## HfMg$_{16}$Ge$_{8}$Si$_{7}$N$_{32}$ (Cm)
r2SCANh results
calculated SOC-corrected band gap: 3.87 eV
density: 4.14 g/cm^3
energy above the convex hull of competing phases: 73 meV/atom

## Ga$_{8}$Zn$_{16}$AsO$_{16}$N$_{7}$ (Pm)
B3LYP results
calculated SOC-corrected band gap: 2.06 eV
density: 5.62 g/cm^3
energy above the convex hull of competing phases: 57 meV/atom

## Ti$_{8}$Pb$_{7}$GeO$_{32}$ (Fmm2)
HSE06 hybrid DFT results
calculated SOC-corrected band gap: 2.74 eV
density: 7.15 g/cm^3
energy above the convex hull of competing phases: 102 meV/atom

## MgPb$_{15}$O$_{16}$ (Cm)
HSE06+D3 results
calculated SOC-corrected band gap: 2.90 eV
density: 9.58 g/cm^3
energy above the convex hull of competing phases: 61 meV/atom

## InGa15Te8Se32 (I-4)
HSEsol results
calculated SOC-corrected band gap: 2.20 eV
density: 5.39 g/cm^3
energy above the convex hull of competing phases: 2 meV/atom

## Cd$_{3}$Mg$_{12}$BaTe$_{16}$ (I-43m)
HSEsol results
calculated SOC-corrected band gap: 2.55 eV
density: 4.24 g/cm^3
energy above the convex hull of competing phases: 40 meV/atom

## Al$_{8}$Ag$_{16}$B$_{8}$SeS$_{31}$ (P1)
B3LYP results
calculated SOC-corrected band gap: 3.32 eV
density: 4.09 g/cm^3
energy above the convex hull of competing phases: 89 meV/atom

## Sn$_{16}$HgMg$_{15}$As$_{16}$P$_{16}$ (C2)
HSEsol results
calculated SOC-corrected band gap: 1.54 eV
density: 4.20 g/cm^3
energy above the convex hull of competing phases: 13 meV/atom